First-principles data

Crystal  Space group  Case  Method  Remark  Result
CaMg$_3$(CO$_3$)$_4$  R32  oxygen-site chlorine ($\mathrm{Cl_{O}}$), site 9e at 0.86 0 0.5, in the growth that favours it most  r2SCAN with HSE06 band edges  -  charge-state +1 formation energy (E$_F$ at the VB maximum) 0.01 eV; charge-state 0 formation energy (E$_F$ at the VB maximum) 4.30 eV; charge-state -1 formation energy (E$_F$ at the VB maximum) 8.88 eV
Be$_2$Sn$_2$As$_3$P(11$\bar{1}$) surface  C2  terminated by P over BeSn and, on the other side, terminated by As over Be  r²SCAN  -  surface energy averaged over both terminations 0.88 J/m^2; energy of the lowest unoccupied surface state below the CBM 0.45 eV; half the trace of the mean surface stress tensor (tensile positive) 0.5 N/m
YAg$_2$GaS$_4$  P1  missing silver atom ($\mathrm{v_{Ag}}$), site 1a at 0.22 0.94 0.44  r2SCAN with HSE06 band edges  further charges may be stable  acceptor ionization energy (−1/0) 0.55 eV; (−1/0) level's depth below the conduction band minimum 1.20 eV
weberite-type Y$_3$TaO$_7$  C222$_1$  tantalum-site iron ($\mathrm{Fe_{Ta}}$)  HSE06  -  (0/+1) level relative to the valence band maximum 0.52 eV; donor ionization energy (0/+1) 4.63 eV; acceptor ionization energy (−1/0) 0.88 eV; (−1/0) level's depth below the conduction band minimum 4.27 eV; (−2/−1) level relative to the valence band maximum 1.41 eV; (−2/−1) level's depth below the conduction band minimum 3.74 eV
Zn$_2$SiO$_4$(301) surface  I$\bar{4}$2m  terminated by O (out of ZnO) over a half layer of O, Zn (out of ZnO) and Si, from the bulk band edges  r²SCAN  -  CBM depth below vacuum 5.13 eV
AgCdInS$_3$  Cm  indium-site tin ($\mathrm{Sn_{In}}$), in the growth that favours it most  r2SCAN+rVV10 with HSE06 band edges  further charges may be stable  charge-state +1 formation energy (E$_F$ at the VB maximum) -0.15 eV; charge-state -1 formation energy (E$_F$ at the VB maximum) 2.43 eV
Zr$_2$Pt$_2$GaBi  I$\bar{4}$2d  bismuth-site oxygen ($\mathrm{O_{Bi}}$), in the growth that favours it most  r2SCAN with HSE06 band edges  -  charge-state 0 formation energy (E$_F$ at the VB maximum) 5.26 eV; charge-state -1 formation energy (E$_F$ at the VB maximum) 5.58 eV; charge-state -3 formation energy (E$_F$ at the VB maximum) 7.32 eV
Li8TaNb7O24  R3  O vacancy, site 9b at 0.02 0.67 0.22  HSE06  further charges may be stable  (+1/+2) level relative to the valence band maximum 3.99 eV; (+1/+2) level's depth below the conduction band minimum 1.14 eV; (0/+1) level relative to the valence band maximum 4.54 eV; donor ionization energy (0/+1) 0.59 eV